Calculated properties

We ran rev-vdW-DF2 on Ta(CH3) adspecies on the Si termination of TaSi2(10-12) and found that its smallest bond length between Ta of the adsorbate and Si of the surface is 2.56 Å, its shortest Ta-Ta bond length at the adsorbate/surface interface is 3.15 Å, its d_Ta–C of the adsorbed species is 2.16 Å and its maximum C–H bond distance in the adsorbate is 1.11 Å.